First-principles data

BaScF5 (C2/c, #15) / HSE06 / theoretical band gap Eg: 8.39 eV
Gd4O4(BO3)Cl (P2_1/c, #14) / HSE06 / theoretical band gap Eg: 6.14 eV
PdV2O6 (P4_2/mnm, #136) / r2SCAN+U+rVV10 / theoretical band gap Eg: 0.50 eV
NH4(HF)3F (R3c, #161) / DD-r2SCANH / theoretical band gap Eg: 14.18 eV
L-SbOF (Pnma, #62) / HSE06 / theoretical band gap Eg: 4.33 eV
ZnBeGe2N4 (Pc, #7) / QSGW / theoretical band gap Eg: 5.02 eV
NbWO5 (P-1, #2) / HSEsol / theoretical band gap Eg: 1.21 eV
Sr3SiO5 (I4/mcm) / r2SCAN / theoretical band gap Eg: 4.66 eV
K2AgTaTe4 (Fddd, #70) / r2SCAN+rVV10 / theoretical band gap Eg: 1.58 eV
C8O4Se2 (Pnnm) / evGW0 / theoretical band gap Eg: 3.36 eV
Sr7CaRu8F48 (P-1, #2) / r2SCAN / theoretical band gap Eg: 0.70 eV
BaCuN (C2/c, #15) / HSE06 / theoretical band gap Eg: 0.56 eV